## Langmuir–Hinshelwood step cyclo[CH(O)CH2CH2CHCHCH2CH2CH](a) + O(a) → cyclo[C(O)CH2CH2CHCHCH2CH2CH](a) + OH(a) over Pt(111)
RPBE//rev-vdW-DF2 results
energy barrier measured from the isolated adsorbed reactants: 1.43 eV

## aqueous-phase rupture of the Sn–N linkage in Sn(OH)3-NHSn(OH)3, a molecular model of surface-oxidised tin nitride, by water alone, 3 further explicit waters, in pure water, hydrolysis
ωB97M-V/C-PCM//B3LYP-D4 results
remark: this method missed its lab check; the change with temperature is unreliable; the metal has fewer neighbors than in many solids, so may react far more easily than its film; the metal may hold too few waters; ωB97M-V's barriers on metals are below measured ones; forms with a further bridge, which can be much lower, were left out
log₁₀(k_TST/s⁻¹) per bond (pure H₂O, 80 °C): 2.1
log₁₀(k_TST/s⁻¹) per bond (pure H₂O, 160 °C): 3.9

## α-cristobalite SiO2(101) surface with 4.9 single silanol groups per nm², C atom (in C4H13N2O3Si; bonded to 3 H and N; one of 3 alike) of the adsorbed product of the step O-SiH(NMe2)2* + O3 → O-SiH(NMe2)(NMeCH2-OOOH)* (earlier: SiH(NMe2)3 binds at O-H and loses NMe2 as HNMe2), coverage 0.61 per nm²
r²SCAN on r²SCAN+rVV10 geometries results
remark: the product may have lower forms
Bader charge on C in the ground state: 0.32 e
net Bader charge of the core-ionized carbon atom, core-hole charge included: -0.77 e
extra electrons in the adsorbate's Bader volumes with the core hole relative to the ground state (overestimate of charge transfer): 0.07
range of initial-state C 1s core-level shifts among like atoms (max − min): 0.13 eV

## co-substituted orthorhombic Hf0.5Zr0.5O2 (space group Pbcn, No. 60) with 3.12% La occupancy of the cation sites and 1.56% F occupancy of the anion sites, stress-free, one quasi-random Zr16Hf15LaO63F cell
PBEsol results
remark: not checked against measurements
smallest pseudocubic lattice constant: 4.977 angstrom
pseudocubic lattice parameter bpc, with apc ≤ bpc ≤ cpc: 5.208 angstrom
pseudocubic long-axis length: 5.693 angstrom

## S diffusion along the Σ11 (113)[1-10] symmetric tilt grain boundary in fcc Ir
PBEsol results
remark: the same calculation in r2SCAN missed its lab check
sum of migration energy along [1-10] and any defect formation energy: 2.77 eV
sum of migration energy along [33-2] and any defect formation energy: 3.37 eV
minimum activation energy over directions, referenced to bulk diffusion: -0.25 eV
ΔQ + E_seg for the direction of lowest activation energy, with ΔQ = Qgb − Q_bulk: -1.13 eV

## θ-Al2O3 (C2/m), Hf on Al's site next to Si on Al's site, in its lowest form at each charge
HSE06 results
remark: not checked against measurements
lowest eigenvalue of the elastic dipole tensor in charge state 0 (positive for lattice expansion): 9.1 eV
intermediate eigenvalue of the elastic dipole tensor in charge state 0 (positive for lattice expansion): 16.1 eV
elastic dipole tensor, max. principal value (q = 0, > 0 for expansion): 29.9 eV

## gaseous HfCp(NMe2)3, name: (cyclopentadienyl)tris(dimethylamido)hafnium
binary-encounter-Bethe (BEB) theory on G0W0 levels//ωB97X-D3(BJ) results
remark: not checked against measurements
total electron-impact ionization cross section at the peak: 44.2 Å²
peak position of the electron-impact ionization cross section: 71 eV

## the reaction C2H5* → CH3* + CH2* on Al/Ru-terminated RuAl(110)
optB88-vdW//rev-vdW-DF2 results
remark: the same calculation in rev-vdW-DF2 missed its lab check
forward activation barrier from the adsorbed reactant: 1.07 eV

## Ta3N5 (Cmcm), Pd on Ta's site, on the 4c site with 6 N neighbours at a mean 2.08 Å
DD-RSH-CAM results
remark: a further charge may be stable
most positive thermodynamically stable charge state: 3 e

## bare Ga2O3(010) in its β phase, ordered monolayer of the sulfonic acid C6H6O3S (R-SO3H → RSO3* + H*, R = phenyl, H* on a surface anion), 1.46 molecules per nm², 1 per cell
rev-vdW-DF2 results
remark: not checked against measurements; the uncoated surface has a lower, rebuilt form
monolayer formation energy per molecule from the uncoated substrate and the vapor (negative values favorable): -3.68 eV
area-normalised energy of reaction between the uncoated substrate and the vapour (negative when exothermic): -5.4 eV/nm²

## intermediate in the gas-phase oxidative addition of GeH4 to W(CO)5 to give WH(GeH3)(CO)5, singlet, with both the old and the new bonds
PBE0-D3(BJ)//ωB97X-D3(BJ) results
remark: not checked against measurements
enthalpy minus the summed enthalpies of the isolated reactants, all at 298 K: -93.6 kJ mol⁻¹

## O vacancy near the interface of m-HfO2(001) on a-SiO2, 2.2 Å into the amorphous SiO2 from interface 1, total charge 0, reaction: among the atoms of Si-Si + HCl, a step that breaks Si-Si and Cl-H and forms Hf-Cl, Hf-O, Si-Cl, Si-O and Si-H
HSE06 results
remark: one path at one site in one model; not checked against measurements
IS energy referenced to the separated reactants, neutral site and gas-phase HCl: 0.00 eV
FS energy referenced to the separated reactants, neutral site and gas-phase HCl: -2.16 eV

## O3 on ruthenium(0001) with a chd precoverage of 1.3 per nm², 1.59 nm² cell, chd: 1,3-cyclohexadiene
optB88-vdW//rev-vdW-DF2 results
remark: the same calculation in rev-vdW-DF2 missed its lab check on clean surfaces; includes a transfer of charge that depends on the cell, and is probably overstated; an adsorbed state may be short-lived; only a state on top of the layer, and a chemisorbed one may have been missed; it may split as it lands; the search may have missed a lower arrangement of the layer
adsorption energy ΔE_ads (exothermic negative): -0.96 eV

## non-crystalline Ga-Zn oxide of metal composition Ga:Zn = 1:2, O atom (bonded to 2 Ga and 1 Zn; 3.37 Å from the defect) at an O vacancy holding two H (charge +2; as one H on metal and a hydroxyl; the missing O was bonded to 2 Ga and 1 Zn; nearest metals Ga at 1.9 Å, Ga at 1.9 Å, Ga at 2.9 Å, Zn at 3.0 Å and Zn at 3.3 Å)
r2SCAN results
remark: not checked against measurements; a learned potential made the glass; without the cell's charged background, about 0.2 eV higher per unit of positive charge; with the core hole its sign may differ
initial-state oxygen 1s core-electron binding energy minus its mean value in the film without defects: 0.34 eV
O 1s binding energy shift in the initial-state approximation, relative to the same atom without the defect: 0.22 eV

## rutile (titanium dioxide), Ru atom occupying a Ti lattice site, charge +1, spin 3/2, about D2h symmetry, nucleus: O with 3 Ti at 1.94 to 1.99 Å, 4.57 Å from the atom with the most spin, mean of 8 alike
r²SCAN on HSE06 geometries results
remark: in a test radical the isotropic part was over 25% off the all-electron value
¹⁷O isotropic hyperfine coupling constant: -0.20 MHz
uniaxial hyperfine constant b of the oxygen-17 nucleus (A∥ = a + 2b): -0.30 MHz

## antipolar orthorhombic (Pbca) ZrO2 with La on 9.38% of the cation sites and V on 9.38% of the cation sites, stress-free, one quasi-random Zr26La3V3O64 cell
r²SCAN+rVV10 results
remark: not checked against measurements; the polar phase is strongly distorted
energy relative to the polar orthorhombic Pca2_1 phase: 33.0 meV per formula unit